DFT results

| Compound | Space group | System | Functional | Remark | Result |
|---|---|---|---|---|---|
| Pb2ZrTiO6 | R3m | S on O's site, on the 9b site with 1 Ti + 1 Zr neighbours at a mean 2.05 Å | r²SCAN with HSE06 band edges | an unsure finite-size correction; such peaks were too low in GaN | peak emission energy E_em for electron capture at charge +6 (if radiative) 1.90 eV |
| ruthenium aluminide (RuAl) | Pm-3m | free-standing wire, 0.82 nm across and running along [100],, 12 atoms per repeat, as Al6Ru6 | PBEsol on rescaled r²SCAN geometries | functionals differ widely on its moments | largest atomic moment, m_max 0.16 μB; lowest signed atom-resolved magnetic moment (positive along the largest moment) -0.05 μB; Σμ_i over all atoms in the 12-atom cell 0.39 μB |
| bare a-InGaZnO4 | - | etch step *ZnCl + HCl(g) → *ZnCl-Cl + H (on 1 O) (HCl splitting its H-Cl bond; once the site has reacted with 1 HCl), at a site with one Zn that starts bonded to O at 1.96, O at 1.97, O at 2.05 and Cl at 2.30 Å, 1.16 nm² cell | r²SCAN+rVV10 | one patch of a glass that a learned potential made; the reference surface relaxed to a lower form | ZPE(TS) − ZPE(adsorbed reactant) -0.02 eV; zero-point correction to the barrier measured from the separated reactants 0.00 eV; zero-point energy correction to the adsorption energy prior to reaction 0.02 eV; ΔZPE_rxn (separated reactants → product) 0.13 eV |
| α-alumina | R-3c | substitutional zinc impurity at the aluminum site (ZnAl), charge -1, no free-carrier scattering, averaged over directions | HSE06 (partly with r²SCAN force constants) + T-matrix and Boltzmann transport | the same calculation in r2SCAN missed its lab check on dopants that give free carriers; the defect's scattering is probably a little low | 300 K lattice thermal conductivity at a defect density of 1E17 cm-3 37.3 W/(m·K); lattice thermal conductivity at 300 K for a defect concentration of 1 × 10¹⁸ cm⁻³ 37.2 W/(m·K); κ_lat(300 K) at a defect concentration of 1×10¹⁹ cm⁻³ 36.2 W/(m·K); lattice thermal conductivity at 300 K for a defect concentration of 1 × 10²⁰ cm⁻³ 30.2 W/(m·K); lattice thermal conductivity κ_L (300 K, 1e21 defects/cm³) 17.6 W/(m·K) |
| otherwise hydrogen-terminated Si(110) surface | - | reaction SiH2CH3* + H* → SiH2* + CH4(g) (elimination from an adsorbed fragment; the group's CH3 leaves with the other site's H) at two bonded surface atoms (Ge-SiH2CH3 and Ge-H), 1.25 nm² cell | HSE06-D3(BJ)//r²SCAN+rVV10 with a ωB97M-V cluster correction | not checked against measurements; the path's product lies well above the lowest | reaction energy to the separated products 2.05 eV; reaction energy (to the adsorbed products, before desorption) 1.90 eV; desorption energy of the gaseous byproduct 0.15 eV |
| bare Ru(0001) versus amorphous SiO2 with 4.1 OH per nm² | - | initial uptake of bis(cyclopentadienyl)ruthenium after the inhibitor butylphosphonic acid (100 Pa; a layer with a one-molecule gap in each cell wherever it stays), precursor at 10 Pa | transition-state theory on optB88-vdW//r²SCAN+rVV10 (no better than guessing on published processes) | r2SCAN+rVV10 missed its lab check on sticking probabilities; first steps on ideal surfaces, not a film's selectivity; one patch of a glass that a learned potential made; the limits are for a further step that takes 1 s or no time; the slab has a lower form; this approach missed its lab check on selectivity; uptake on Ru(0001) is rough | lower limit of log10 of the uptake-rate ratio Ru(0001)/SiO2 at 150 °C -19.1; log10(uptake rate on Ru(0001) / uptake rate on SiO2) at 150 °C, upper limit -4.8 |
| Ru (0001), bare | - | tricarbonyl(trimethylenemethane)ruthenium adsorbed on a full inhibitor layer of N,N-dimethylaniline (bound by PhNMe2 → C8H10N* + ½ H2; 1.9 per nm²), less one molecule per cell,, 1.57 nm² cell | r²SCAN+rVV10 | not checked against measurements | molecular ΔE_ads (negative for binding) -1.03 eV |
| gaseous YF2 | - | name: yttrium difluoride | ωB97X-D3(BJ) | - | vibrational wavenumber in the harmonic approximation (mode 1 out of 3, lowest first) 125 cm^-1; vibrational wavenumber in the harmonic approximation (mode 2 out of 3, lowest first) 594 cm^-1; vibrational wavenumber in the harmonic approximation (mode 3 out of 3, lowest first) 599 cm^-1 |
| Al3N4Y | Cm | substitutional antimony impurity at the aluminum site (SbAl), an ordered alloy, on the 2a site with 4 N neighbours at a mean 1.96 Å | r2SCAN | - | nearest-neighbour Sb–N distance, charge state +1 2.07 Å; magnitude of the Sb displacement from its lattice site for defect charge +1 0.07 Å; nearest-neighbour Sb–N distance, charge state 0 2.10 Å; magnitude of the Sb displacement from its lattice site for defect charge 0 0.17 Å; nearest-neighbour Sb–N distance, charge state -2 2.24 Å; magnitude of the Sb displacement from its lattice site for defect charge -2 0.49 Å |
| the gas-phase dissociation SiF2(OH)⁻ → SiF2 + OH⁻ | - | - | ωB97M-V//ωB97X-D3(BJ) | not checked against measurements | D(0 K) 3.66 eV |
| amorphous SiO2 bearing 4.1 silicon-bound CH3 groups per square nanometer | - | Al atom (bonded to 2 C and Cl, and to O of the surface) of intact adsorbed AlMe2Cl, coverage 0.69 per nm² | r²SCAN ΔSCF on r²SCAN+rVV10 geometries | its lab check passed, but had no case like this; one small patch, and a learned potential made the glass; its calibration, in a metal, may not carry over | Al 2p3/2 core ionization energy (relative to the vacuum level of the surface with no adsorbate, calibrated using one experimental peak) 78.24 eV |
| an isolated pair of neutral Ni and Ge atoms | - | lowest electronic state found, relative to the separate atoms | scalar-relativistic PBE0 | not checked against measurements | pair potential V(r) at r = 0.6 Å 771.8 eV; pair potential V(r) at r = 0.7 Å 451.9 eV; pair potential V(r) at r = 0.8 Å 268.1 eV; pair potential V(r) at r = 0.9 Å 161.5 eV; pair potential V(r) at r = 1 Å 95.70 eV; pair potential V(r) at r = 1.1 Å 57.02 eV |
| reaction CNH2* → NH2* + C* on Si-terminated hexagonal MoSi2(10-11) | - | - | rev-vdW-DF2 | not checked against measurements | ΔE_rxn (species adsorbed separately) -1.01 eV |
| anatase polymorph of TiO2 with 1 Sc and 1 V incorporated substitutionally at Ti sites for every 16 formula units | - | lowest arrangement found, stress-free, space group P1, the ideal anatase cell's axes a ≤ b | PBEsol | not checked against measurements; the cell is polar, so this may be a frozen ferroelectric's response; includes local shifts around the defects | ionic polarisation (point-charge model, formal valences) 4.6 μC/cm² |
| copper (Cu) | Fm-3m | solute element W at the (111)-oriented free surface, unreconstructed, with the B step (close-packed, with a triangular microfacet), on the vicinal (332) surface with terraces 11.7 Å wide, one W per 7.6 Å of step, with W in place of a step-edge Cu atom | PBEsol | - | Δz above the unrelaxed step-edge atoms -0.11 Å; lateral position relative to the bulk-terminated step edge (lower-terrace side positive) -0.06 Å; d_min(W-Cu) 2.45 Å |
| isolated neutral K–In diatomic system | - | lowest electronic state found, relative to the separate atoms | scalar-relativistic Hartree-Fock | not checked against measurements | pair potential V(r) at r = 2 Å 5.522 eV; pair potential V(r) at r = 2.2 Å 3.104 eV; pair potential V(r) at r = 2.4 Å 1.739 eV; pair potential V(r) at r = 2.6 Å 0.967 eV; pair potential V(r) at r = 2.8 Å 0.537 eV; pair potential V(r) at r = 3 Å 0.148 eV |